Computed values

- Cl5SnTlZn (C2/c, No. 15): r2SCAN+rVV10 calculated smallest direct gap 3.23 eV, calculated electronic band gap E_g with SOC included 3.04 eV
- Br2HPm (R3m, No. 160): r2SCAN+rVV10 (remark: 4f levels left out) calculated smallest direct gap 4.09 eV
- Rb2TlNiF6 (R-3): HSE calculated smallest direct gap 2.31 eV, calculated electronic band gap E_g with SOC included 1.61 eV
- anti-Ruddlesden-Popper Ca4Sb2O (I4/mmm): HSE calculated smallest direct gap 1.84 eV, calculated electronic band gap E_g with SOC included 1.34 eV, calculated lowest direct energy gap with spin–orbit effects 1.65 eV